Crystal  Symmetry  Functional  Result
CoFe3  P2/m  r2SCAN  product of resistivity and electron mean free path along the least favourable axis 12.6 ×10⁻¹⁶ Ω m²; transport spin polarization 70 %
Rb3K5Cl8  R-3m  r²SCAN+rVV10  m_n* parallel to the (001) plane 0.44 m₀; electron effective mass along the c axis 0.45 m₀